Q: What does GGA-PBEsol give for the (010) surface of Bi3AsTe3 in P21/m (6.5 Å film)?
A: The surface energy per unit area is 0.41 J m⁻².

Q: What does HSE give for the (110) surface of Ta5Pt in C2/m (12.7 Å film) (remark: doubtful: it includes the strain energy of another functional's geometry)?
A: The surface energy per unit area is 2.98 J m⁻².